compound & system & functional & remark & log₁₀[p_gas(25 °C)/bar] & log₁₀[p_gas(100 °C)/bar] & log₁₀[p_gas(400 °C)/bar] \\
\hline
excess fluorine atom in a-TaC & for 50% equilibrium filling of the most stable site under ideal F₂ gas, averaged over the simulated samples & PBEsol on rescaled r2SCAN geometries & not checked against measurements; the glass itself settled at a site, which makes this unsure; a most stable site has a host atom moved to another place, and a lower one may have been missed; a site's energy may be too low, if the glass itself settled; a learned potential made the glass & -122.6 & -96.2 & -49.7 \\